Simulation summary

## gold chromium gallium sulfide AuCr$_4$GaS$_8$ (space group F-43m), substitutional zinc on the gold site (Zn$_{Au}$), sublattice concentration 1/4
PBEsol results
remark: not the ground state
energy of substitution: -1.4 eV

## GeBi4Te7 (space group P-3m1), P substituting for Te (site 3 of 4), 1 in 21
r2SCAN+rVV10 results
energy of substitution: 1.4 eV

## intermetallic Ba$_4$Rh$_2$Ag (space group I-42d), substitutional platinum on the silver site (Pt$_{Ag}$), sublattice concentration 1/4
HSE06 results
remark: doubtful: it includes the strain energy of another functional's geometry
energy of substitution: -1.2 eV

## ordered In$_{2.5}$Al$_{0.5}$N$_2$As (space group P3m1), substitutional lead on the indium site (Pb$_{In}$) (site 1 of 5), sublattice concentration 1/15
PET-MAD-S 1.6 (machine-learned potential) results
energy of substitution: 1.1 eV

## stannite Cu$_2$ZnGeSe$_4$ (space group I-42m), substitutional chromium on the copper site (Cr$_{Cu}$), sublattice concentration 1/8
PBEsol results
energy of substitution: 1.0 eV

## intermetallic Mg$_6$GaSn (space group P4/mmm), substitutional arsenic on the tin site (As$_{Sn}$), sublattice concentration 1/8
PBEsol results
energy of substitution: -0.1 eV

## ordered Mg$_{0.75}$Cd$_{0.25}$S (space group P-43m), substitutional selenium on the sulfur site (Se$_{S}$), sublattice concentration 1/16
r2SCAN results
energy of substitution: 0.4 eV

## delafossite CuInO2 (space group R-3m), Zn substituting for In, 1 in 7
PBEsol results
energy of substitution: 1.1 eV

## intermetallic SrIrZnSn (space group R3m), substitutional antimony on the tin site (Sb$_{Sn}$), sublattice concentration 1/8
PET-OMAD-S (machine-learned potential) results
energy of substitution: -0.3 eV

## zirconium gold tin carbide Zr$_4$AuSnC$_2$ (space group P-6m2), substitutional platinum on the gold site (Pt$_{Au}$), sublattice concentration 1/4
HSE06 results
remark: doubtful: it includes the strain energy of another functional's geometry
energy of substitution: -0.6 eV

## CaRuBN (space group P4/nmm), substitutional phosphorus on the nitrogen site (P$_{N}$), sublattice concentration 1/8
HSE06 results
energy of substitution: -1.6 eV

## Rh4NiZnIn2 (space group P4/mmm, #123), Hg on the Zn site, site fraction 1/4
PBEsol results
energy of substitution: 1.1 eV